DFT results

We ran scalar-relativistic r2SCAN on an isolated system of one neutral lutetium atom and one neutral tantalum atom (most stable electronic state found) and found that its energy of the next electron configuration found above the lowest (2 Å apart) is 0.42 eV and its energy of the next electron configuration found above the lowest (2.2 Å apart) is 0.11 eV.